G0W0@ωB97X-D3(BJ)//ωB97X-D3(BJ) run on gaseous CuCl2, name: copper dichloride (remark: not checked against measurements) finished: binding energy of occupied level 13, counted from the highest, with levels of like energy grouped = 14.9 eV, binding energy of occupied level 14, counted from the highest, with levels of like energy grouped = 15.5 eV, binding energy of occupied level 15, counted from the highest, with levels of like energy grouped = 15.6 eV, binding energy of occupied level 16, counted from the highest, with levels of like energy grouped = 15.8 eV, binding energy of occupied level 17, counted from the highest, with levels of like energy grouped = 24.9 eV, binding energy of occupied level 18, counted from the highest, with levels of like energy grouped = 25.1 eV